Computed values

Compound & Space group & System & Functional & Remark & Result \\
\hline
B2 cobalt monoaluminide & Pm$\bar{3}$m & under biaxial strain of +3% in the (111) plane, other dimensions fixed & AM05 & - & minimum optical phonon frequency ω$_{min}$ at the Γ point (imaginary modes negative) 297.3 1/cm \\
MoWGe2Si2 & Cmmm & - & DFT (PBEsol) & - & minimum optical phonon frequency ω$_{min}$ at the Γ point (imaginary modes negative) 157.8 1/cm; λ 0.111; conduction-electron mean free path at room temperature 27.62 nm \\
CdSnSeTe & R$\bar{3}$m & constrained to the PbSnSeTe lattice & DFT (PBEsol) & - & minimum optical phonon frequency ω$_{min}$ at the Γ point (imaginary modes negative) -45.75 1/cm \\
InB4P3As2 & R3m & at 1.5 GPa & DFT (PBEsol) & - & minimum optical phonon frequency ω$_{min}$ at the Γ point (imaginary modes negative) 26.04 1/cm \\
RuAu$_{3}$ intermetallic & Pm$\bar{3}$m & - & HSE06 hybrid DFT & - & minimum optical phonon frequency ω$_{min}$ at the Γ point (imaginary modes negative) 88.12 1/cm \\
TaRu$_{2}$ intermetallic & P$\bar{6}$m2 & - & DFT (PBEsol) & - & minimum optical phonon frequency ω$_{min}$ at the Γ point (imaginary modes negative) 21.35 1/cm; phonon-limited in-plane resistivity ρ$_{ab}$ at room temperature 25.11 uOhm cm; ρ$_{ph}$(300 K) along c 66.28 uOhm cm; λ 0.940; conduction-electron mean free path at room temperature 3.026 nm \\
LuBiO4 & P2/c & - & PET-OMat-S+D3(BJ) (machine-learned potential) & - & minimum optical phonon frequency ω$_{min}$ at the Γ point (imaginary modes negative) 55.02 1/cm \\
YbPd2Si2 & I4/mmm & on the lattice of YbNi2Si2 & MACE-MPA-0 (machine-learned potential) & - & minimum optical phonon frequency ω$_{min}$ at the Γ point (imaginary modes negative) 123.7 1/cm \\
Cu2ZnSiS3Te & Cm & - & r2SCAN meta-GGA & - & minimum optical phonon frequency ω$_{min}$ at the Γ point (imaginary modes negative) 73.30 1/cm \\
ordered Sc$_{0.75}$In$_{0.25}$N & Pm$\bar{3}$m & pressure: 3 GPa & r2SCAN meta-GGA & - & minimum optical phonon frequency ω$_{min}$ at the Γ point (imaginary modes negative) 167.5 1/cm; mean phonon thermal conductivity κ$_{ph}$ at a temperature of 300 K 23.17 W/m·K; orientation-averaged phonon thermal conductivity at room temperature for isotopically pure material 23.20 W/m·K \\
bismuth molybdenum nitride (BiMoN$_{3}$) & Cmcm & -1% equibiaxial strain in (001) & HSE06 hybrid DFT & - & minimum optical phonon frequency ω$_{min}$ at the Γ point (imaginary modes negative) -41.51 1/cm \\
Sn7C & P-43m & +4.5% shear strain between [001] and [110] & r2SCAN meta-GGA & - & minimum optical phonon frequency ω$_{min}$ at the Γ point (imaginary modes negative) 42.98 1/cm \\
Cu$_{4}$SnSiS$_{6}$ & Cm & under biaxial strain of -3.6% in the (001) plane, other dimensions fixed & HSE06 hybrid DFT & - & minimum optical phonon frequency ω$_{min}$ at the Γ point (imaginary modes negative) 60.60 1/cm \\
lead tin selenide (PbSnSe$_{2}$) & R3m & - & r2SCAN meta-GGA & - & minimum optical phonon frequency ω$_{min}$ at the Γ point (imaginary modes negative) 39.72 1/cm \\
carbon bisulfide (CS$_{2}$) & Pa$\bar{3}$ & - & rVV10 & - & minimum optical phonon frequency ω$_{min}$ at the Γ point (imaginary modes negative) 40.68 1/cm \\
AlBAs$_{2}$ & R3m & -1% equibiaxial strain in (0001) & DFT (PBEsol) & - & minimum optical phonon frequency ω$_{min}$ at the Γ point (imaginary modes negative) 83.66 1/cm; mean phonon thermal conductivity κ$_{ph}$ at a temperature of 300 K 58.28 W/m·K; lattice contribution to the thermal conductivity normal to the c axis at room temperature 63.63 W/m·K; lattice thermal conductivity in the c direction at room temperature 47.59 W/m·K; orientation-averaged phonon thermal conductivity at room temperature for isotopically pure material 58.80 W/m·K \\
MgMnSn intermetallic & P4/nmm & - & HSE06 hybrid DFT & - & minimum optical phonon frequency ω$_{min}$ at the Γ point (imaginary modes negative) 76.27 1/cm \\
lead tin oxide (Pb$_{3}$SnO$_{6}$) & R$\bar{3}$ & uniaxially strained by -1% along [11$\bar{2}$0] & r2SCAN meta-GGA & - & minimum optical phonon frequency ω$_{min}$ at the Γ point (imaginary modes negative) 53.15 1/cm; mean clamped-ion dielectric constant 6.424; zero-frequency electronic refractive index (directional average) 2.534 \\
Cd$_{2}$GeS$_{4}$ & I$\bar{4}$ & constrained to the Cd$_{2}$GeSe$_{4}$ lattice & PET-MAD-S 1.6 (machine-learned potential) & - & minimum optical phonon frequency ω$_{min}$ at the Γ point (imaginary modes negative) 63.57 1/cm \\
nickel tin fluoride (NiSnF$_{6}$) & R$\bar{3}$ & pressure: 5 GPa & r2SCAN meta-GGA & - & minimum optical phonon frequency ω$_{min}$ at the Γ point (imaginary modes negative) 157.5 1/cm \\
lithium cadmium tin sulfide (Li$_{2}$CdSnS$_{4}$) & I$\bar{4}$2m & +1.5% equibiaxial strain in (001) & DFT (PBEsol) & - & minimum optical phonon frequency ω$_{min}$ at the Γ point (imaginary modes negative) 70.30 1/cm; mean clamped-ion dielectric constant 5.365; zero-frequency electronic refractive index (directional average) 2.316; birefringence (n$_{e}$ − n$_{o}$) -0.103 \\
ordered Hg$_{0.5}$Zn$_{0.5}$S & I$\bar{4}$2d & pressure: 4.5 GPa & HISS & - & minimum optical phonon frequency ω$_{min}$ at the Γ point (imaginary modes negative) 39.37 1/cm \\
NaBC & P63/mmc & -1.5% biaxial strain in the (0001) plane & r2SCAN+D3(BJ)-ATM & - & minimum optical phonon frequency ω$_{min}$ at the Γ point (imaginary modes negative) 166.4 1/cm \\
strontium gold arsenide (Sr$_{2}$AuAs) & Fm$\bar{3}$m & - & HSE06 hybrid DFT & - & minimum optical phonon frequency ω$_{min}$ at the Γ point (imaginary modes negative) 62.82 1/cm \\
KAg2PS4 & I-42m & - & PET-OMat-S+D3(BJ) (machine-learned potential) & - & minimum optical phonon frequency ω$_{min}$ at the Γ point (imaginary modes negative) 17.08 1/cm \\
magnesium zinc selenide (Mg$_{3}$Zn$_{4}$Se$_{7}$) & R3 & - & HSE06 hybrid DFT & - & minimum optical phonon frequency ω$_{min}$ at the Γ point (imaginary modes negative) 71.43 1/cm \\
LuSnSbO$_{6}$ & P312 & - & r2SCAN meta-GGA & - & minimum optical phonon frequency ω$_{min}$ at the Γ point (imaginary modes negative) 123.8 1/cm; mean clamped-ion dielectric constant 3.777; zero-frequency electronic refractive index (directional average) 1.944; birefringence (n$_{e}$ − n$_{o}$) -0.112 \\
TiAl2 & P6222 & on the lattice of TiSi2 & DFT (PBEsol) & - & minimum optical phonon frequency ω$_{min}$ at the Γ point (imaginary modes negative) -151.5 1/cm \\
SiH3I & Pmn21 & at 4.5 GPa & rVV10 & - & minimum optical phonon frequency ω$_{min}$ at the Γ point (imaginary modes negative) 60.71 1/cm \\
hafnium tin selenide (Hf$_{2}$SnSe$_{6}$) & P$\bar{3}$m1 & - & rVV10 & - & minimum optical phonon frequency ω$_{min}$ at the Γ point (imaginary modes negative) 17.51 1/cm \\
lanthanum indium iron oxide (La$_{2}$InFeO$_{6}$) & R$\bar{3}$ & - & HSE06 hybrid DFT & not the ground state & minimum optical phonon frequency ω$_{min}$ at the Γ point (imaginary modes negative) 16.14 1/cm \\
Mg$_{3}$Zn$_{4}$S$_{5}$Se$_{2}$ & R3m & sheared by +3.6% between the [0001] and [11$\bar{2}$0] axes & DFT (PBEsol) & - & minimum optical phonon frequency ω$_{min}$ at the Γ point (imaginary modes negative) 26.09 1/cm \\